- tantalum molybdenum nitride (TaMoN) (space group P4/nmm), temperature: 300 K: DFT-r2SCAN median velocity of phonons carrying heat along the best-conducting direction 2.1 km/s, median phonon lifetime (heat-carrying modes, κ_max direction) 31 ps
- PtBe5 intermetallic (space group F-43m): DFT-r2SCAN Pt root mean square displacement (1D RMSD) at 298 K 0.050 Å, Be root mean square displacement (1D RMSD) at 298 K 0.075 Å
- La4O4Se2S (space group Amm2): DFT-r2SCAN rms displacement of Se along the a axis at 298 K 0.141 Å, u_rms(Se) along b at 298 K 0.089 Å, rms thermal displacement of Se atoms parallel to c at 298 K 0.093 Å, rms displacement of S along the a axis at 298 K 0.121 Å, u_rms(S) along b at 298 K 0.110 Å, rms thermal displacement of S atoms parallel to c at 298 K 0.101 Å
- YbNa2GeO4 (space group I-42m), temperature: 300 K: DFT-r2SCAN size of cubic forces relative to harmonic forces in per cent for classical thermal motion 20, percentage share of four-phonon interactions in the scattering of heat-conducting phonons 5, off-diagonal contribution to lattice thermal conductivity in percent 2
- HgIn4P4S (space group R3m), holes: r2SCAN + spin-orbit coupling (remark: The undoped crystal's own electrons and holes change the coefficient by 10 μV/K or more up to 10¹⁸ per cm³ at 900 K, and the second set's often at heavier doping and lower temperature too. Those values hang on the gap, and on giving electrons and holes the same relaxation time. r2SCAN usually makes a gap too narrow. HSE06 gives these bands a gap of 1.16 eV) S at carrier concentration 1e+18 cm⁻³ and T = 900 K 449 μV/K, S at carrier concentration 1e+19 cm⁻³ and T = 900 K 458 μV/K, S at carrier concentration 1e+20 cm⁻³ and T = 900 K 271 μV/K, S at carrier concentration 1e+21 cm⁻³ and T = 900 K 120 μV/K
- SnAg2TeS2 (space group Imm2): r2SCAN and r2SCAN+rVV10 max. polar LO freq. 368 cm⁻¹
- Y2NiIn8 intermetallic (space group P4/mmm): DFT-r2SCAN phonon energy ħω below which 50% of the resistivity ρ(77 K) arises 11 meV
- AgSiF5 (space group C2/c): DFT-r2SCAN heat capacity per unit mass at constant volume and 298 K 0.579 J/(g K)
- iron(II) oxide (FeO) (space group C2/m): r2SCAN+U Raman efficiency dS/dΩ of the most intense line 0 ×10⁻⁹ per cm per sr, total Raman efficiency S_tot 0 ×10⁻⁹ per cm per sr
- copper zinc silicon selenide (Cu2ZnSiSe4) (space group I-42m), CB electrons: r2SCAN + spin-orbit coupling (remark: The undoped crystal's own electrons and holes change the coefficient by 10 μV/K or more up to 10¹⁸ per cm³ at 900 K, and the second set's often at heavier doping and lower temperature too. Those values hang on the gap, and on giving electrons and holes the same relaxation time. r2SCAN usually makes a gap too narrow. HSE06 gives these bands a gap of 1.50 eV) peak relaxation-time-normalized power factor at 300 K 3.6 ×10¹⁰ W/(m K² s), peak relaxation-time-normalized power factor at 600 K 13 ×10¹⁰ W/(m K² s), peak relaxation-time-normalized power factor at 900 K 27 ×10¹⁰ W/(m K² s)
- La3SiN4F (space group Pnma), at 300 K: DFT-r2SCAN size of cubic forces relative to harmonic forces in per cent for classical thermal motion 14, percentage share of four-phonon interactions in the scattering of heat-conducting phonons 7, off-diagonal contribution to lattice thermal conductivity in percent 17
- strontium palladium tungsten oxide (SrPdWO6) (space group P312): DFT-r2SCAN (remark: signs depend on the cell's orientation) r22^ion 1.50 pm/V, r41^ion -0.33 pm/V